First-principles data

With rev-vdW-DF2//r2SCAN+rVV10, we obtain for the reaction O-[C8H11O2Si]* + MoCl5 → O-MoCl4* + [C8H11O2Si]Cl at a full inhibitor layer of trimethoxy(phenyl)silane (bound by SiPh(OMe)3 + H* → SiC8H11O2* + CH4O; 2.1 per nm²) on amorphous SiO2 film surface with an areal OH density of 4.1/nm² (simulation cell cross-section 1.45 nm²) (remark: not checked against measurements; an unconfirmed saddle; one patch of a glass that a learned potential made; the slab has a lower form) a saddle-point energy relative to the isolated reactants of 1.58 eV and a barrier height measured from the adsorbed state of 2.15 eV.
Calculations on the reaction CoCp2 → C10H9Co* + H* (by C-H scission; CoCp2 = bis(cyclopentadienyl)cobalt) at a full inhibitor layer of aniline (bound by aniline → C6H6N* + ½ H2; 5.4 per nm²), less one molecule per cell, on bare copper(111) (simulation cell cross-section 1.48 nm²) with optB88-vdW//r2SCAN+rVV10 (remark: not checked against measurements; a higher saddle may lie on the way; an unconfirmed saddle) yield a saddle-point energy relative to the isolated reactants of 2.72 eV, a barrier height measured from the adsorbed state of 3.68 eV and a TS energy on the inhibited surface relative to that on the uninhibited surface, each at its best site of 2.71 eV.
With ωB97M-V//r2SCAN+rVV10, we obtain for the reaction O-H* + AlMe2(OiPr) → O-AlMe2* + iPrOH (AlMe2(OiPr) = isopropoxodimethylaluminium) at a full inhibitor layer of aniline (bound by aniline + OH* → C6H6N* + H2O; 4.5 per nm²), less one molecule per cell, on amorphous Al2O3 film surface with an areal OH density of 7.2/nm² (simulation cell cross-section 1.11 nm²) (remark: not checked against measurements; an unconfirmed saddle; one patch of a glass that a learned potential made; the slab has a lower form) a saddle-point energy relative to the isolated reactants of -0.36 eV, a barrier height measured from the adsorbed state of 0.83 eV and a TS energy on the inhibited surface relative to that on the uninhibited surface, each at its best site of 1.97 eV.
With RPBE//r2SCAN+rVV10, we obtain for the reaction Si2Cl6 → Si2Cl3* + Cl* + Cl* + Cl* (in which further bonds part too) on bare tungsten(110) (simulation cell cross-section 1.13 nm²) (remark: r2SCAN+rVV10 missed its lab check on barriers) a saddle-point energy relative to the isolated reactants of 0.78 eV.
Calculations on the reaction [C5H7O2]* + Ru(EtCp)(NC4H4) → EtCp* + [C5H7O2]Ru(NC4H4) (Ru(EtCp)(NC4H4) = (ethylcyclopentadienyl)(pyrrolyl)ruthenium) at a full inhibitor layer of acetylacetone (enol) (bound by Hacac + NH2* → C5H7O2* + NH3; 3.4 per nm²), less one molecule per cell, on amorphous Si3N4 with 4.3 NH2 and 4.3 NH per 100 Å² of surface (simulation cell cross-section 1.16 nm²) with optB88-vdW//r2SCAN+rVV10 (remark: not checked against measurements; from a constrained structure, not a true saddle; its edge-sharing tetrahedra may be unusually reactive; one patch of a glass that a learned potential made; the slab has a lower form) yield a saddle-point energy relative to the isolated reactants of 5.14 eV and a barrier height measured from the adsorbed state of 6.22 eV.
With rev-vdW-DF2//r2SCAN+rVV10, we obtain for the reaction Mo(MeCp)(CO)2(NO) → O* + C8H7MoNO2* (Mo(MeCp)(CO)2(NO) = dicarbonyl(methylcyclopentadienyl)(nitrosyl)molybdenum) at a full inhibitor layer of bis(dimethylamino)dimethylsilane (bound by SiMe2(NMe2)2 → SiC6H17N2* + ½ H2; 2.0 per nm²) on bare molybdenum(110) (simulation cell cross-section 1.54 nm²) (remark: not checked against measurements; from a constrained structure, not a true saddle; the inhibitors move aside, over an unknown barrier; the top may be a constrained point on the way into the layer) a saddle-point energy relative to the isolated reactants of -0.25 eV and a TS energy on the inhibited surface relative to that on the uninhibited surface, each at its best site of 5.90 eV.
Calculations on the reaction HfCp(NMe2)3 → Hf(C5H5)(NMe2)2* + NMe2* (HfCp(NMe2)3 = (cyclopentadienyl)tris(dimethylamido)hafnium) at a full inhibitor layer of butanethiol (bound by BuSH → C4H9S* + ½ H2; 5.7 per nm²) on bare ruthenium(0001) (simulation cell cross-section 1.57 nm²) with r2SCAN+rVV10 (remark: not checked against measurements; a surface atom is drawn up, over an unknown barrier; from a constrained structure, not a true saddle; the inhibitors move aside, over an unknown barrier) yield a saddle-point energy relative to the isolated reactants of 7.50 eV, a barrier height measured from the adsorbed state of 8.20 eV and a TS energy on the inhibited surface relative to that on the uninhibited surface, each at its best site of 9.99 eV.
With rev-vdW-DF2//r2SCAN+rVV10, we obtain for the reaction O-H* + Hf(NMe2)4 → O-Hf(NMe2)3* + HNMe2 (Hf(NMe2)4 = tetrakis(dimethylamido)hafnium) at a full inhibitor layer of trichloro(propyl)silane (bound by Si(nPr)Cl3 + H* → SiC3H7Cl2* + HCl; 2.5 per nm²) on amorphous HfO2 film surface with an areal OH density of 6.7/nm² (simulation cell cross-section 1.19 nm²) (remark: not checked against measurements; a higher saddle may lie on the way; a surface atom is drawn up, over an unknown barrier; an unconfirmed saddle; one patch of a glass that a learned potential made) a saddle-point energy relative to the isolated reactants of 1.21 eV, a barrier height measured from the adsorbed state of 1.97 eV and a TS energy on the inhibited surface relative to that on the uninhibited surface, each at its best site of 2.88 eV.
With rev-vdW-DF2//r2SCAN+rVV10, we obtain for the reaction Ru(EtCp)(dmpd) → Ru(EtCp)* + dmpd* (Ru(EtCp)(dmpd) = (2,4-dimethylpentadienyl)(ethylcyclopentadienyl)ruthenium) at a full inhibitor layer of aniline (bound by aniline → C6H6N* + ½ H2; 4.5 per nm²) on clean TiN(100) surface (simulation cell cross-section 1.78 nm²) (remark: not checked against measurements; a surface atom is drawn up, over an unknown barrier; from a constrained structure, not a true saddle; its electronic state is in doubt) a saddle-point energy relative to the isolated reactants of 6.17 eV, a barrier height measured from the adsorbed state of 6.65 eV and a TS energy on the inhibited surface relative to that on the uninhibited surface, each at its best site of 5.80 eV.
Calculations on the reaction O-[C3H9Si]* + MoO2Cl2 → O-MoOCl2(O[C3H9Si])* at a full inhibitor layer of (dimethylamino)trimethylsilane (bound by SiMe3(NMe2) + H* → SiC3H9* + C2H7N; 3.4 per nm²) on (2×1)-reconstructed Si(100) with each dimer capped by one OH and one H (OH groups all on the same side of the row) (simulation cell cross-section 1.18 nm²) with rev-vdW-DF2//r2SCAN+rVV10 (remark: not checked against measurements) yield a saddle-point energy relative to the isolated reactants of 2.15 eV, a barrier height measured from the adsorbed state of 2.43 eV and an adsorbed-product state energy with respect to the isolated reactants of 0.60 eV.